First-principles data

crystal	functional	remark	result
MgO(100) on cubic CdS(100)	r2SCAN+rVV10 with HSE06 band edges	-	valence band offset of MgO with respect to CdS -0.711 eV; conduction band offset of MgO with respect to CdS 3.87 eV
KBr(100) on KNdTe<sub>2</sub>(10-14)	r2SCAN+rVV10 with HSE06 band edges	4f levels left out	valence band offset of KBr with respect to KNdTe<sub>2</sub> -3.04 eV; conduction band offset of KBr with respect to KNdTe<sub>2</sub> 0.884 eV
Fm-3m CsF(100) on P-3m1 Ba5Ta4O15(0001)	r2SCAN+rVV10 with HSE06 band edges	-	valence band offset of CsF with respect to Ba<sub>5</sub>Ta<sub>4</sub>O<sub>15</sub> -1.56 eV; conduction band offset of CsF with respect to Ba<sub>5</sub>Ta<sub>4</sub>O<sub>15</sub> 1.44 eV
P4/nmm SmSF(001) on Pnma YScO3(001)	r2SCAN+rVV10 with HSE06 band edges	4f levels left out	valence band offset of SmSF with respect to YScO<sub>3</sub> 0.815 eV; conduction band offset of SmSF with respect to YScO<sub>3</sub> -3.45 eV